Computed values

Q: What does r2SCAN ΔSCF on r2SCAN+rVV10 geometries give for a surface Hf atom (bonded to 7 O; 1.8 Å below the adsorbate-free surface's top heavy atom) beside intact adsorbed Hf(OMe)4 on hydroxylated monoclinic HfO2(-111), with 2.3 terminal OH and 2.3 bridging OH per nm² (coverage 0.76 per nm²) (remark: its lab check passed, but had no case like this; its calibration, in a metal, may not carry over; a bond of the surface opens; less sure for a transition metal in a compound)?
A: The Hf 4f7/2 XPS peak position on a binding-energy scale zeroed at the adsorbate-free surface's vacuum level and calibrated with one measured line is 21.35 eV.